{"formula": "amorphous In-Zn oxide (In:Zn = 1:5)", "case": "H atom (of a hydroxyl; nearest O at 1.022 and 1.55 Å; its O has Zn at 1.93 Å (which has 4 O), Zn at 1.93 Å (4 O)) at interstitial H (charge -1; as a hydroxyl; nearest metals Zn at 2.4 Å, Zn at 2.6 Å, Zn at 2.7 Å, Zn at 2.9 Å and Zn at 3.0 Å)", "xc": "HSE06 on r2SCAN geometries", "remark": "such values missed their lab check, which had only other elements; a learned potential made the glass; it may ionize in a larger cell; metals trap two of the electrons, and in HSE06 such forms are almost never as stable as charge +1", "²H quadrupolar coupling constant (C_Q) [MHz]": 0.146, "ηQ": 0.05}
{"formula": "a-InGaZnO (In:Ga:Zn = 3:1:2)", "case": "H atom (neighbours Ga at 1.71 Å (which has 4 O), In at 1.97 Å (5 O); nearest O at 2.44 and 2.53 Å) at an O vacancy holding one H (charge +1; as H on metal; the missing O was bonded to 3 In and 1 Ga; nearest metals Ga at 1.9 Å, In at 2.2 Å, In at 2.3 Å, In at 2.7 Å and Zn at 3.0 Å)", "xc": "LAK on r2SCAN geometries", "remark": "such values missed their lab check, which had only other elements; a learned potential made the glass; the sign means little, as η is near 1", "²H quadrupolar coupling constant (C_Q) [MHz]": -0.040, "ηQ": 0.96}
{"formula": "amorphous In-Ga-Zn oxide (In:Ga:Zn = 1:4:1)", "case": "H atom (of a hydroxyl; nearest O at 0.993 and 1.70 Å; its O has Ga at 2.06 Å (which has 5 O), In at 2.12 Å (5 O)) at interstitial H (charge -1; as a hydroxyl; nearest metals Ga at 2.4 Å, In at 2.4 Å, Ga at 2.5 Å, Zn at 2.6 Å and Ga at 2.7 Å)", "xc": "HSE06 on r2SCAN geometries", "remark": "such values missed their lab check, which had only other elements; a learned potential made the glass; metals trap two of the electrons, and in HSE06 such forms are almost never as stable as charge +1", "²H quadrupolar coupling constant (C_Q) [MHz]": 0.202, "ηQ": 0.14}
{"formula": "amorphous InGaO_x (In/Ga = 1/1)", "case": "H atom (of a hydroxyl; nearest O at 0.973 and 1.80 Å; its O has In at 2.11 Å (which has 5 O), In at 2.12 Å (6 O)) at interstitial H (charge +1; as a hydroxyl; nearest metals In at 2.7 Å, In at 2.7 Å, In at 2.8 Å, Ga at 3.0 Å and Ga at 3.4 Å)", "xc": "HSE06 on r2SCAN geometries", "remark": "such values missed their lab check, which had only other elements; a learned potential made the glass", "²H quadrupolar coupling constant (C_Q) [MHz]": 0.266, "ηQ": 0.07}